| Formula | Symmetry | Functional | Result |
|---|---|---|---|
| GaHfSbO6 | P42nm | r2SCAN shifted to the HSE06 gap | n(0) 1.96; electronic part of the relative permittivity (εel) 3.85; n at 589 nm 1.99; birefringence in the long-wavelength limit 0.098; double refraction for 589 nm light 0.101; Abbe number Vd 43 |
| Sc2CrAlC | P4/mmm, No. 123 | r2SCAN | E_form -0.47 eV atom⁻¹ |
| V2IrC | R3m | r2SCAN | unscreened Drude ħω_p 4.05 eV; minimum unscreened ħω_p over polarizations 2.65 eV; lowest plasmon frequency 12.84 eV; Q_LSP (−ε′/ε″) at 633 nm 0.15; solar absorptance αs (opaque) 35 %; luminous transmittance of a 10 nm thick film 12 % |
| IrPS | Pca2_1, No. 29 | r2SCAN | average Bader charge of Ir 0.19 e; average Bader charge of P 0.36 e; average Bader charge of S -0.54 e |
| TiVZn4 | P4/mmm, No. 123 | r2SCAN | plasma energy 3.20 eV; Fermi velocity vF (rms) 4.24 ×10⁵ m/s; electrical resistivity times electron MFP 23.6 ×10⁻¹⁶ Ω m²; minimum plasma energy ħω_p 2.82 eV; largest principal plasma frequency 3.38 eV; product of resistivity and electron mean free path along the most favourable axis 20.5 ×10⁻¹⁶ Ω m² |
| Eu2Co(BO3)2 | C2/m, No. 12 | r2SCAN+U | volume 11.3 Å³ per atom |
| La4IrSn | C2/c, No. 15 | r2SCAN | optical reflectivity R at 450 nm 47 %; optical reflectivity R at 550 nm 52 %; optical reflectivity R at 633 nm 55 %; optical reflectivity R at 650 nm 55 % |
| MgNi3Rh3P4 | P-6m2 | r2SCAN | electric field gradient (EFG) Vzz at magnesium nuclei -0.54 ×10²¹ V/m²; quadrupole asymmetry parameter for magnesium 0.00; magnitude of the Mg quadrupole coupling constant 2.62 MHz; Mg NQR frequency ν_NQR (highest line) 0.785 MHz; electric field gradient (EFG) Vzz at nickel nuclei 1.02 ×10²¹ V/m²; quadrupole asymmetry parameter for nickel 0.00 |